Computed values

Calculations on Ni on B's site in BN in F-43m (charge -1, spin 1, about Cs symmetry, nucleus: B with 4 N at 1.50 to 1.59 Å, 2.54 Å from the atom with the most spin, mean of 2 alike) with r²SCAN on HSE06 geometries yield a quadrupole coupling eQVzz/h of ¹¹B of -0.61 MHz and a net spin on the atom (in its Voronoi cell) of 0.007 electrons.